crystal; symmetry; case; theory; result
L12 ScGa₃; Pm-3m; -; r²SCAN; "transport spin polarisation P_t (negative for minority spin) 0.00 %; lowest Drude plasma frequency in any crystal direction 7.16 eV; maximum plasma frequency over all directions 7.16 eV; bulk resistivity times mean free path, ρ_0λ 9.3 10⁻¹⁶ Ω m²; minimum ρλ over the transport axes 9.3 10⁻¹⁶ Ω m²; ρλ along the worst axis 9.3 10⁻¹⁶ Ω m²"
YTh₃C₂As₂; C2; -; r²SCAN; ΔH_f -0.91 eV/atom
MgZn₂Al₂Ge₂; P-3m1; -; PBEsol; "calculated density 4.47 g/cm^3; signed distance to the hull of all other phases (positive above) 19 meV per atom; total density of states (TDOS) at E_F 0.15 per eV per atom"
γ-Ca₂SiO₄; -; temperature: 600; r²SCAN; κ_ph ∥ c (600 K, BTE, r2SCAN) 4.12 W m⁻¹ K⁻¹